{"formula": "Rh(CH3C(O)CHC(CH2)O)(CO)2 adsorbed on Rh(100)", "xc": "rev-vdW-DF2", "d_max(Rh-C) within the adsorbate [Å]": 2.03}